With r²SCAN+rVV10, we obtain for the reaction HfCl4 → HfCl3* + Cl* at a full inhibitor layer of imidazole (bound by imidazole + OH* → C3H3N2* + H2O; 3.3 per nm²) on amorphous HfO2 with 6.7 OH per nm² (1.19 nm² cell) (remark: not checked against measurements; from a constrained structure, not a true saddle; one patch of a glass that a learned potential made) a transition-state energy (relative to the separated reactants) of -1.47 eV, an activation barrier (from the adsorbed state) of 0.66 eV and a shift of the transition-state energy by the inhibitor (inhibited less uninhibited surface, each at its best site) of 0.80 eV.
With transition-state theory on optB88-vdW//r²SCAN+rVV10, we obtain for the reaction [C2H4S2]H* + Ru(EtCp)2 → [C2H4S2]Ru(EtCp)* + EtCpH (Ru(EtCp)2 = bis(ethylcyclopentadienyl)ruthenium) at a full inhibitor layer of 1,2-ethanedithiol (bound by ethanedithiol → C2H5S2* + ½ H2; 3.4 per nm²) on bare TiN(100) (1.78 nm² cell, gas at 10 Pa) (remark: not checked against measurements; an unconfirmed saddle; other bonds change too; the reference layer relaxed to a lower form; with estimated vibrations) a log10 of the net rate per site in s⁻¹, ignoring competing reactions (150 °C) of -16.8, a log10 of the net rate per site in s⁻¹, ignoring competing reactions (250 °C) of -13.8 and a log10 of the net rate per site in s⁻¹, ignoring competing reactions (350 °C) of -11.7.
With r²SCAN+rVV10, we obtain for the reaction Si-H* + Ru(acac)2(CO)2 → Si-Ru(acac)(CO)2* + Hacac (Ru(acac)2(CO)2 = bis(acetylacetonato)dicarbonylruthenium) on Si(100)-(2×1):H with one H per dimer atom (2.36 nm² cell) (remark: this method missed its lab check on barriers; the saddle may be that of another motion) an activation barrier (from the adsorbed state) of 1.53 eV and a transition-state energy (relative to the separated reactants) of 0.95 eV.
Calculations on HfCl4 adsorbed on a full inhibitor layer of aniline (bound by aniline → C6H6N* + ½ H2; 3.9 per nm²), less one molecule per cell, on (2×1) oxygen-covered Mo(110) surface (½ ML in threefold sites) (1.82 nm² cell) with rev-vdW-DF2//r²SCAN+rVV10 (remark: not checked against measurements; it binds more strongly between the inhibitors) yield a molecular adsorption energy (negative if bound) of -0.53 eV.
With transition-state theory on rev-vdW-DF2//r²SCAN+rVV10, we obtain for the reaction C3H4F3S* → C3H4F3* + S* at a full inhibitor layer of CF3C2H4SH (bound by CF3C2H4SH → C3H4SF3* + ½ H2; 6.1 per nm²) on bare Cu(111) (1.48 nm² cell) (remark: r2SCAN+rVV10 missed its lab check on layers' densities and losses; a structure isn't fully relaxed; with estimated vibrations) a Arrhenius activation energy of the forward reaction (250 °C) of 1.39 eV, a log10 of the rate constant of the forward reaction in s⁻¹ (250 °C) of -0.4 and a log10 of the forward rate per site in s⁻¹, ignoring the reverse reaction (250 °C) of -0.4.
With transition-state theory on r²SCAN+rVV10, we obtain for the reaction [C3H5O]* + MoCl5 → Cl* + [C3H5O]MoCl4 at a full inhibitor layer of acetone (bound by acetone → C3H5O* + ½ H2; 4.7 per nm²) on clean (110) facet of W (1.48 nm² cell, gas at 10 Pa) (remark: not checked against measurements; each molecule is taken to wait as the bound ion; from a constrained structure, not a true saddle; the top may be a constrained point on the way into the layer; with estimated vibrations) a log10 of the reverse rate constant in s⁻¹ (400 °C) of 3.7 and a log10 of the reaction probability per collision (400 °C) of -0.6.
With transition-state theory on r²SCAN+rVV10, we obtain for the reaction C9H22NO3Si* → C9H21NO3Si + H* at a full inhibitor layer of (3-aminopropyl)triethoxysilane (bound by APTES → SiC9H22NO3* + ½ H2; 1.3 per nm²) on clean (0001) facet of Ru (1.57 nm² cell) (remark: this method missed its lab check on layers' densities and losses) a log10 of the rate constant of desorption of the gaseous product in s⁻¹ (250 °C) of -12.0.
Calculations on the reaction C7H5O2* + H* → PhCOOH at a full inhibitor layer of benzoic acid (bound by PhCOOH + OH* → C7H5O2* + H2O; 4.5 per nm²) on amorphous Al2O3 with 7.2 OH per nm² (1.11 nm² cell) with rev-vdW-DF2//r²SCAN+rVV10 (remark: r2SCAN+rVV10 missed its lab check on layers' densities and losses; one patch of a glass that a learned potential made; the slab has a lower form) yield a reaction energy (to the adsorbed products) of 1.02 eV, a reaction energy (to the separated products) of 1.37 eV and a desorption energy of the gaseous product of 0.34 eV.
Calculations on the reaction O-H* + HfCl4 → O-HfCl3* + HCl at a full inhibitor layer of (dimethylamino)trimethylsilane (bound by SiMe3(NMe2) + H* → SiC3H9* + C2H7N; 2.5 per nm²), less one molecule per cell, on α-cristobalite SiO2(101) surface with a single-silanol density of 4.9 nm⁻² (1.63 nm² cell) with r²SCAN+rVV10 (remark: not checked against measurements; from a constrained structure, not a true saddle) yield a transition-state energy (relative to the separated reactants) of -0.52 eV, an activation barrier (from the adsorbed state) of 0.61 eV and a shift of the transition-state energy by the inhibitor (inhibited less uninhibited surface, each at its best site) of 0.28 eV.
Calculations on the reaction O-H* + HfCp(NMe2)3 → O-Hf(C5H5)(NMe2)2* + HNMe2 (HfCp(NMe2)3 = (cyclopentadienyl)tris(dimethylamido)hafnium) on hexagonal-phase La2O3(0001) hydroxylated to 10.0 OH groups/nm² (1.20 nm² cell) with rev-vdW-DF2//r²SCAN+rVV10 (remark: r2SCAN+rVV10 missed its lab check on barriers; the slab has a lower form; the surface has many forms, and lower ones may exist) yield a transition-state energy (relative to the separated reactants) of -0.76 eV.
Calculations on the reaction Mo(CO)2(NO)* + H2 → Mo(CO)(NO)(H2)* + CO on β-Si3N4(0001) with 6.0 OH and 6.0 NH per nm², carrying the product of O-H* + Mo(MeCp)(CO)2(NO) → O-Mo(CO)2(NO)* + MeCpH (1.50 nm² cell) with rev-vdW-DF2//r²SCAN+rVV10 (remark: not checked against measurements; the precursor's own reaction is doubtful; the slab has a lower form) yield a reaction energy (from the separated reactants to the adsorbed products) of 1.15 eV, a reaction energy (from the separated reactants to the separated products) of 1.30 eV and a desorption energy of the gaseous product of 0.16 eV.
With transition-state theory on rev-vdW-DF2//r²SCAN+rVV10, we obtain for tricarbonyl(trimethylenemethane)ruthenium adsorbed on a full inhibitor layer of butanethiol (bound by BuSH + OH* → C4H9S* + H2O; 4.1 per nm²) on amorphous MoO3 with an OH density of 4.1 nm⁻², as a model of native Mo oxide (1.46 nm² cell, gas at 10 Pa) (remark: not checked against measurements; one patch of a glass that a learned potential made; with estimated vibrations) a log10 of the equilibrium fractional coverage by the intact molecule, ignoring reactions (250 °C) of -8.2.
Calculations on dicarbonyl(cyclopentadienyl)cobalt adsorbed on a full inhibitor layer of acetylacetone (enol) (bound by Hacac → C5H7O2* + ½ H2; 2.7 per nm²), less one molecule per cell, on clean (0001) facet of Co (1.47 nm² cell) with r²SCAN+rVV10 yield a shortest distance from the molecule's C to the surface's Co of 1.92 Å, a height of the precursor's Co above the undisturbed layer's top heavy atom of -0.9 Å and a net Bader charge of the adsorbed molecule of -1.29 e.
With optB88-vdW//r²SCAN+rVV10, we obtain for the reaction [C6H5N]H* + MoO2Cl2 → [C6H5N]MoO2Cl* + HCl at a full inhibitor layer of aniline (bound by aniline → C6H6N* + ½ H2; 3.9 per nm²) on bare cubic TaN(100), distorted (1.54 nm² cell) (remark: not checked against measurements; from a constrained structure, not a true saddle; its electronic state is in doubt; the ideal slab's distortion is peculiar to this cell) a transition-state energy (relative to the separated reactants) of 1.39 eV.
Calculations on the reaction O-H* + Ru(tmm)(CO)3 → O-Ru(CO)3(tmm·H)* (Ru(tmm)(CO)3 = tricarbonyl(trimethylenemethane)ruthenium) at a full inhibitor layer of bis(dimethylamino)dimethylsilane (bound by SiMe2(NMe2)2 + H* → SiC4H12N* + C2H7N; 1.9 per nm²) on model Ru native oxide: disordered RuO2 overlayer on Ru(0001), 3.8 OH per nm² (1.57 nm² cell) with optB88-vdW//r²SCAN+rVV10 (remark: not checked against measurements; from a constrained structure, not a true saddle; its electronic state is in doubt; one patch of a glass that a learned potential made; the true top may be higher) yield a transition-state energy (relative to the separated reactants) of 0.95 eV and a shift of the transition-state energy by the inhibitor (inhibited less uninhibited surface, each at its best site) of 1.13 eV.
Calculations on the reaction MoOCl3* + H2 → MoHOCl2* + HCl on hydroxylated monoclinic ZrO2(-111), with 4.5 bridging OH per nm², carrying the product of O-H* + MoOCl4 → O-MoOCl3* + HCl (1.33 nm² cell, gas at 10 Pa) with transition-state theory on r²SCAN+rVV10 (remark: not checked against measurements) yield a Arrhenius activation energy of the reaction from the adsorbed state (250 °C) of 1.27 eV, a log10 of the prefactor of the reaction from the adsorbed state in s⁻¹ (250 °C) of 11.5, a log10 of the rate constant of the reaction from the adsorbed state in s⁻¹ (250 °C) of -0.7, a log10 of the reverse rate constant in s⁻¹ (250 °C) of 10.9 and a log10 of the reaction probability per collision (250 °C) of -13.8.
Calculations on the reaction Ru(tmm)(CO)3 → Ru(tmm)(CO)2* + CO* (Ru(tmm)(CO)3 = tricarbonyl(trimethylenemethane)ruthenium) at a full inhibitor layer of aniline (bound by aniline → C6H6N* + ½ H2; 3.4 per nm²), less one molecule per cell, on bare WC(0001), ending in W (0.88 nm² cell, gas at 10 Pa) with transition-state theory on optB88-vdW//r²SCAN+rVV10 (remark: not checked against measurements; a higher saddle may lie on the way; a spectator ligand has slipped on or left its metal; the layer has a lower form; the product can fall back, so it assumes a further step that takes 1 s; with estimated vibrations) yield a log10 of the net rate per site in s⁻¹, ignoring competing reactions (150 °C) of 3.8, a log10 of the net rate per site in s⁻¹, ignoring competing reactions (250 °C) of 3.3 and a log10 of the net rate per site in s⁻¹, ignoring competing reactions (350 °C) of 2.0.
With optB88-vdW//r²SCAN+rVV10, we obtain for the reaction Ru(cymene)(chd·H)* + H2 → Ru(chd·H)(H2)* + cymene (with the co-reactant's H-H bond parted) on amorphous Ta2O5 with 4.7 OH per nm², carrying the product of O-H* + Ru(cymene)(chd) → O-Ru(cymene)(chd·H)* (1.27 nm² cell) (remark: not checked against measurements; one patch of a glass that a learned potential made; the slab has a lower form) a reaction energy (from the separated reactants to the adsorbed products) of -0.03 eV, a reaction energy (from the separated reactants to the separated products) of 1.23 eV and a desorption energy of the gaseous product of 1.26 eV.